crystal & symmetry & system & method & remark & result \\
\hline
hexagonal gallium mononitride & - & Na$_{Ga}$, charge -1, spin 1/2, about Cs symmetry & PBEsol on HSE06 geometries & - & integrated spin density summed over all Ga sites 0.00 electrons; integrated spin density summed over all N sites 0.98 electrons; integrated spin density summed over all Na sites 0.02 electrons \\
indium gallium zinc oxide & P2/m, #10 & Va$_{Zn}$–N$_{O}$, Ga and Zn ordered in rows, charge -2, spin 1/2, on the O site with 2 Ga and 2 Zn at a mean 2.03 Å, about Cs symmetry & PBEsol on HSE06 geometries & - & integrated spin density summed over all Ga sites -0.01 electrons; integrated spin density summed over all In sites 0.00 electrons; integrated spin density summed over all N sites 0.83 electrons; integrated spin density summed over all O sites 0.16 electrons; integrated spin density summed over all Zn sites 0.01 electrons \\
zinc-blende GaP & F-43m & interstitial H, charge 0, spin 1/2, about C3v symmetry & r²SCAN on HSE06 geometries & this charge is never the stable one & integrated spin density summed over all Ga sites 0.46 electrons; integrated spin density summed over all H sites 0.20 electrons; integrated spin density summed over all P sites 0.34 electrons \\
monoclinic gallium sesquioxide & - & N$_{O}$, charge +2, spin 1/2, on the O site with 3 Ga at a mean 1.91 Å, about C1 symmetry & DD-PBE0 on HSE06 geometries & - & integrated spin density summed over all Ga sites 0.01 electrons; integrated spin density summed over all N sites 0.69 electrons; integrated spin density summed over all O sites 0.30 electrons \\
α-quartz SiO2 & P3221 & Ga on Si's site, charge 0, spin 1/2, about C1 symmetry & PBEsol on HSE06 geometries & HSE06, which gave the structure, may spread the hole too far & integrated spin density summed over all Ga sites -0.01 electrons; integrated spin density summed over all O sites 1.02 electrons; integrated spin density summed over all Si sites -0.01 electrons \\
diamond cubic Si & Fd-3m & Ga on Si's site next to In on Si's site, charge -1, spin 1/2, about C3v symmetry & HSE06 & - & integrated spin density summed over all Ga sites 0.28 electrons; integrated spin density summed over all In sites 0.23 electrons; integrated spin density summed over all Si sites 0.49 electrons \\